Calculated properties

- SnSbSe3 (R3m), wavelength: 633, thickness: 10: r²SCAN+rVV10, for the best-conducting or the mean polarisation photon energy for an interband contribution of 1 to the imaginary permittivity (light polarized along the best-conducting direction or polarization-averaged) 0.38 eV
- zincblende CdS, temperature: 600, bands: hse06, doping: 21: Boltzmann transport with scattering in proportion to the density of states (r²SCAN's bands fitted to HSE06's, with spin-orbit coupling) thermopower at 600 K for hole doping of 10²¹ cm⁻³ in the DOS scattering model 83 uV/K
- Sr3CrO6 (Cmc21): r²SCAN volume 17 Å³ per atom
- Y3In2Ga3O12 (Ia-3d), (110) surface: r²SCAN (remark: perhaps lowered by a distortion) surface energy 1.8 J/m2
- MnNi7 (Fm-3m), (111) face: r²SCAN surface energy 2.1 J/m2
- CuTiO3 (P-1), temperature: 300: Boltzmann equation in PET-OMat, on a structure that the potential relaxed and DFT didn't (remark: without scattering by spins) orientationally averaged κ_ph at T = 300 K from the BTE with MLIP force constants 8.03 W/m-K, isotopically pure mean κ_L at 300 K (MLIP, BTE) 8.07 W/m-K
- Cu3Si2 (R-3m): r²SCAN crystallographic density D_x 6.72 g/cm³, energy above the convex hull of competing phases 187 meV per atom, atomisation energy per atom 4.08 eV per atom, electronic density of states at the Fermi level N(E_F) 0.26 per eV per atom
- Pd20Te7 (R-3), (0001) face: r²SCAN surface energy 0.8 J/m2
- CdFeO4 (P2/c): r²SCAN enthalpy of formation -1.0 eV per atom
- 2H-SnS2: HSE06+D3 static dielectric constant ε_0 13; vs experiment: static permittivity 6.2 (along c, infrared reflectivity)
- CuPt-ordered Ga0.5Al0.5As (R3m): r²SCAN crystallographic density D_x 4.48 g/cm³, energy above the convex hull of competing phases 3 meV per atom, atomisation energy per atom 3.58 eV per atom
- Ca3SiO5 (P63mc): r²SCAN κ_L along the highest-κ direction at 300 K (r2SCAN, BTE) 3.58 W/m-K